At the PBEsol+DMFT at 600 K, paramagnetic level, ZnAl4TcS8 (space group Pmn21) (double counting: following, kelvin: 600) shows a gap of the paramagnet by DMFT of 0.0 eV, a paramagnet's largest lasting local moment along one axis by DMFT of 0.9 μB and a largest instantaneous local moment along one axis by DMFT of 1.53 μB. At the PBEsol+DMFT at 600 K, paramagnetic level, Tl2FeSe2 (space group C2/m) (double counting: following, kelvin: 600) shows a gap of the paramagnet by DMFT of 0.0 eV, a paramagnet's largest lasting local moment along one axis by DMFT of 3.7 μB and a largest instantaneous local moment along one axis by DMFT of 3.80 μB.